Computed values

With r²SCAN+rVV10, we obtain for dicobalt hexacarbonyl tert-butylacetylene adsorbed on bare RuAl(110) (non-dissociative adsorption, θ = 1.00 nm⁻²) (remark: at best metastable, as a reacted form is lower in r2SCAN+rVV10) a maximum adsorption-induced C–O bond length change of 0.095 Å and a largest change in d(Co–Co) from the free to the adsorbed molecule of 0.053 Å.
With r²SCAN+rVV10, we obtain for hexafluoroacetylacetone (enol) adsorbed on bare RuO2(110) (coverage 0.85 per nm², intact) (remark: the slab's magnetism is unchecked; the slab's magnetism is probably much exaggerated; at best metastable, as a reacted form is lower in r2SCAN+rVV10) a maximum adsorption-induced C–O bond length change of 0.077 Å.
Calculations on CoCp(CO)2 adsorbed on bare NiSi(010), in the setting Pnma, whose b is the shortest axis (coverage 0.89 per nm², intact) with r²SCAN+rVV10 (remark: partly dissociated, with a bond stretched by over 18%; the thin slab distorts; the surface is metastable, as it has a lower form; a bond of the surface opens) yield a maximum adsorption-induced C–O bond length change of 0.027 Å.